Computed values

SiC (F-43m), slip by 1/2[1-10] on (111), in the shuffle set, under 2% compressive biaxial strain in the plane | HSE06 on r2SCAN geometries (remark: not checked against measurements) | unstable stacking energy, atoms relaxed only perpendicular to the fault plane: 4133 mJ/m²
BN (F-43m), slip by 1/2[1-10] on (111), in the shuffle set, under 3% tensile strain along the plane's normal, counting the work against that constant stress | PBEsol on r2SCAN geometries (remark: not checked against measurements; the crystal is soft or unstable, so it depends on the cell's height) | unstable stacking energy, atoms relaxed only perpendicular to the fault plane: 6155 mJ/m²
Ir (No. 225), 1/6[11-2](111) slip, under 3% compressive strain along the plane's normal, counting the work against that constant stress | LDA on r2SCAN geometries (remark: not checked against measurements) | unstable stacking energy, atoms relaxed only perpendicular to the fault plane: 913 mJ/m² | generalised stacking fault energy at complete slip, with relaxation restricted to the normal direction: 401 mJ/m²
Ru (Fm-3m), slip by 1/6[11-2] on (111), under 3% compressive strain along the plane's normal, counting the work against that constant stress | r2SCAN (remark: not checked against measurements) | unstable stacking energy, atoms relaxed only perpendicular to the fault plane: 629 mJ/m² | normalised shear displacement at the peak of the γ-line, out-of-plane relaxation only: 0.45 | ideal shear strength (atoms relaxed only normal to the slip plane): 13.93 GPa | generalised stacking fault energy at complete slip, with relaxation restricted to the normal direction: -830 mJ/m²
InSb (No. 216), 1/2[1-10](111) slip, in the shuffle set, under 2% tensile biaxial strain in the plane | HSE06 on r2SCAN geometries (remark: not checked against measurements; the cell has little or no gap) | unstable stacking energy, atoms relaxed only perpendicular to the fault plane: 805 mJ/m²
MoSi2 (No. 139), 1/2[1-11](110) slip, between atomic planes 2.28 Å apart, under 2% compressive biaxial strain in the plane | LDA on r2SCAN geometries (remark: not checked against measurements) | unstable stacking energy, atoms relaxed only perpendicular to the fault plane: 2520 mJ/m²
C (No. 227), 1/6[11-2](111) slip, in the glide set, with 10×10²⁰ free electrons per cm³ | LDA on r2SCAN geometries (remark: not checked against measurements) | unstable stacking energy, atoms relaxed only perpendicular to the fault plane: 5126 mJ/m² | generalised stacking fault energy at complete slip, with relaxation restricted to the normal direction: 315 mJ/m²
BeSe (No. 216), 1/2[110](001) slip, between atomic planes 1.29 Å apart | PBEsol on r2SCAN geometries (remark: not checked against measurements) | unstable stacking-fault energy, also relaxed sideways: 2543 mJ/m²
GaSb (No. 216), 1/6[11-2](111) slip, in the glide set, under 3% tensile strain along the plane's normal, counting the work against that constant stress | PBEsol on r2SCAN geometries (remark: not checked against measurements) | unstable stacking energy, atoms relaxed only perpendicular to the fault plane: 929 mJ/m² | generalised stacking fault energy at complete slip, with relaxation restricted to the normal direction: 45.4 mJ/m²
Ge2Ti (No. 70), [010](101) slip, between atomic planes 1.03 Å apart, axes b < a < c | r2SCAN (remark: not checked against measurements) | unstable stacking-fault energy, also relaxed sideways: 1658 mJ/m² | u_max/u_slip on the γ-line, relaxed both normal to the plane and sideways: 0.38
GaP (No. 216), 1/2[1-10](111) slip, in the shuffle set, with 10×10²⁰ free holes per cm³ | r2SCAN (remark: not checked against measurements) | unstable stacking energy, atoms relaxed only perpendicular to the fault plane: 1527 mJ/m² | normalised shear displacement at the peak of the γ-line, out-of-plane relaxation only: 0.5 | ideal shear strength (atoms relaxed only normal to the slip plane): 13.36 GPa
AlFe (No. 221), [001](110) slip | r2SCAN (remark: not checked against measurements; the true top may lie between two points) | unstable stacking-fault energy, also relaxed sideways: 780 mJ/m² | u_max/u_slip on the γ-line, relaxed both normal to the plane and sideways: 0.76
CdTe (No. 216), 1/6[11-2](111) slip, in the glide set, under 3% tensile strain along the plane's normal, counting the work against that constant stress | HSE06 on r2SCAN geometries (remark: not checked against measurements) | unstable stacking energy, atoms relaxed only perpendicular to the fault plane: 426 mJ/m² | generalised stacking fault energy at complete slip, with relaxation restricted to the normal direction: 9.0 mJ/m²
Ge (No. 227), 1/6[11-2](111) slip, in the glide set, with 2×10²⁰ free electrons per cm³ | PBEsol on r2SCAN geometries (remark: not checked against measurements) | unstable stacking energy, atoms relaxed only perpendicular to the fault plane: 1511 mJ/m² | generalised stacking fault energy at complete slip, with relaxation restricted to the normal direction: 71.0 mJ/m²
CTa (No. 225), 1/2[1-10](110) slip, under 2% compressive biaxial strain in the plane | RPBE on r2SCAN geometries (remark: not checked against measurements) | unstable stacking energy, atoms relaxed only perpendicular to the fault plane: 1505 mJ/m²
AlAs (F-43m), slip by 1/2[1-10] on (111), in the shuffle set, under 2% compressive biaxial strain in the plane | PBEsol on r2SCAN geometries (remark: not checked against measurements) | unstable stacking energy, atoms relaxed only perpendicular to the fault plane: 943 mJ/m²
GaAs (P63mc), slip by 1/3[-1-123] on (11-22), between atomic planes 1.28 Å apart | LDA on r2SCAN geometries (remark: not checked against measurements) | unstable stacking energy, atoms relaxed only perpendicular to the fault plane: 1808 mJ/m²
Al (No. 225), 1/6[11-2](111) slip | PBEsol on r2SCAN geometries (remark: not checked against measurements) | unstable stacking energy, atoms relaxed only perpendicular to the fault plane: 170 mJ/m² | generalised stacking fault energy at complete slip, with relaxation restricted to the normal direction: 126 mJ/m²
CTi (No. 225), 1/2[1-10](110) slip, under 2% tensile biaxial strain in the plane | RPBE on r2SCAN geometries (remark: not checked against measurements) | unstable stacking energy, atoms relaxed only perpendicular to the fault plane: 1985 mJ/m²
InN (No. 186), 1/3[-12-10](10-10) slip, between atomic planes 2.05 Å apart, with 2×10²⁰ free electrons per cm³ | LDA on r2SCAN geometries (remark: not checked against measurements) | unstable stacking energy, atoms relaxed only perpendicular to the fault plane: 1479 mJ/m²
CuPd (No. 221), 1/2[11-1](112) slip | LDA on r2SCAN geometries (remark: not checked against measurements) | unstable stacking energy, atoms relaxed only perpendicular to the fault plane: 557 mJ/m² | generalised stacking fault energy at complete slip, with relaxation restricted to the normal direction: 214 mJ/m²
AsIn (No. 216), 1/2[1-10](111) slip, in the shuffle set, under 3% compressive strain along the plane's normal, counting the work against that constant stress | r2SCAN (remark: not checked against measurements) | unstable stacking-fault energy, also relaxed sideways: 724 mJ/m² | u_max/u_slip on the γ-line, relaxed both normal to the plane and sideways: 0.5
SeZn (No. 216), 1/2[1-10](111) slip, in the shuffle set, under 2% tensile biaxial strain in the plane | r2SCAN (remark: not checked against measurements) | unstable stacking energy, atoms relaxed only perpendicular to the fault plane: 898 mJ/m² | normalised shear displacement at the peak of the γ-line, out-of-plane relaxation only: 0.5 | ideal shear strength (atoms relaxed only normal to the slip plane): 7.41 GPa
Ir3Ta (No. 221), 1/2[1-10](111) slip, between atomic planes 2.25 Å apart | LDA on r2SCAN geometries (remark: not checked against measurements) | unstable stacking-fault energy, also relaxed sideways: 1478 mJ/m²
NiSi (No. 62), [010](101) slip, between atomic planes 1.36 Å apart, axes b < a < c | RPBE on r2SCAN geometries (remark: not checked against measurements) | unstable stacking-fault energy, also relaxed sideways: 1212 mJ/m²
Au (No. 225), 1/2[1-10](111) slip | RPBE on r2SCAN geometries (remark: not checked against measurements) | unstable stacking energy, atoms relaxed only perpendicular to the fault plane: 197 mJ/m²
HfN (No. 225), 1/2[110](001) slip | LDA on r2SCAN geometries (remark: not checked against measurements) | unstable stacking energy, atoms relaxed only perpendicular to the fault plane: 2755 mJ/m²
Ag (No. 225), 1/2[110](001) slip | PBEsol on r2SCAN geometries (remark: not checked against measurements) | unstable stacking energy, atoms relaxed only perpendicular to the fault plane: 531 mJ/m²
NiAl (Pm-3m), slip by 1/2[1-11] on (110), under 2% compressive biaxial strain in the plane | PBEsol on r2SCAN geometries (remark: not checked against measurements) | unstable stacking-fault energy, also relaxed sideways: 762 mJ/m²
TeZn (No. 216), 1/6[11-2](111) slip, in the glide set, under 3% compressive strain along the plane's normal, counting the work against that constant stress | HSE06 on r2SCAN geometries (remark: not checked against measurements) | unstable stacking energy, atoms relaxed only perpendicular to the fault plane: 709 mJ/m² | generalised stacking fault energy at complete slip, with relaxation restricted to the normal direction: 28.2 mJ/m²
SZn (No. 216), 1/6[11-2](111) slip, in the glide set, under 2% compressive biaxial strain in the plane | r2SCAN (remark: not checked against measurements) | unstable stacking energy, atoms relaxed only perpendicular to the fault plane: 848 mJ/m² | normalised shear displacement at the peak of the γ-line, out-of-plane relaxation only: 0.5 | ideal shear strength (atoms relaxed only normal to the slip plane): 13.17 GPa | generalised stacking fault energy at complete slip, with relaxation restricted to the normal direction: 7.0 mJ/m²
InP (P63mc), slip by 1/3[-12-10] on (10-10), between atomic planes 1.20 Å apart, between its closer planes | HSE06 on r2SCAN geometries (remark: not checked against measurements) | unstable stacking energy, atoms relaxed only perpendicular to the fault plane: 1646 mJ/m²